KBaScMoO6 (F-43m) by DFT-r2SCAN -> total magnetic moment per atom 0.00 μB/atom
Sr2IrBe (R3m) by DFT-r2SCAN -> total magnetic moment per atom 0.00 μB/atom
Ba2BeS2F2 (Ibam) by r2SCAN+rVV10 -> total magnetic moment per atom 0.00 μB/atom
Sc6Ge7Br (Pmmn) by r2SCAN+rVV10 -> total magnetic moment per atom 0.00 μB/atom
CuZnSc2GaO6 (P21/m) by DFT-r2SCAN -> total magnetic moment per atom 0.00 μB/atom
Mg2Pd2Al (I4/mmm) by DFT-r2SCAN -> total magnetic moment per atom 0.00 μB/atom
Sc3Ir4Hg2 (I4/mmm) by DFT-r2SCAN -> total magnetic moment per atom 0.00 μB/atom
BaNiGeO (P4/nmm) by r2SCAN+rVV10 (remark: the magnetic order is undecided) -> total magnetic moment per atom 0.03 μB/atom
MoAl2 (P6222) by DFT-r2SCAN -> total magnetic moment per atom 0.00 μB/atom
Cd2Au2O7 (Fd-3m) by DFT-r2SCAN -> total magnetic moment per atom 0.00 μB/atom
(CO2)(TeF6) (P-1) by r2SCAN+rVV10 -> total magnetic moment per atom 0.00 μB/atom
K2S (Pnma) by r2SCAN+rVV10 -> total magnetic moment per atom 0.00 μB/atom